[r²SCAN+rVV10] saturated AlN(10-10) with one Al–NH2 bond per topmost Al and one N–H bond per topmost N, band of the rock of NH2 bonded to Al (mixed with the wag of NH2 bonded to Al; the lower in wavenumber of 2 such; 4 modes per cell) at the reacting site after the step N-H* + HfCl4 → N-HfCl3* + HCl, simulation cell of 0.9 nm² (remark: noisy force constants; the product may have lower forms; less sure, as it couples to atoms that were held): contrib. of named motion to band = 62 %
[r²SCAN+rVV10] clean AlAs(110), band of the skeletal bend at C bonded to As and three C (mixed with the rock of CH3 bonded to C; the 3rd highest in wavenumber of 3 such; 2 modes per cell) at the reacting site after the step AsH2C(CH3)3(g) → AsHC(CH3)3* + H* (at two bonded surface atoms (bare Al and bare As)), simulation cell of 1.4 nm² (remark: the product may have lower forms): contrib. of named motion to band = 66 %